When monoclinic Y$_2$Cr$_2$O$_7$ (space group C2/m, no. 12) is calculated with r2SCAN+U, the electron occupation of the 4d subshell per yttrium atom is 1.1, the centre of gravity of the occupied Y 4d states with respect to the top of the valence band is -3.93 eV, the electron occupation of the 3d subshell per chromium atom is 3.9, the centre of gravity of the occupied Cr 3d states with respect to the top of the valence band is -3.50 eV, the electron occupation of the 2p subshell per oxygen atom is 4.9 and the centre of gravity of the occupied O 2p states with respect to the top of the valence band is -3.43 eV. When tetragonal Ba$_2$SrMoO$_6$ (space group I4/m, no. 87) is calculated with r2SCAN meta-GGA, the calculated electronic band gap is 2.64 eV.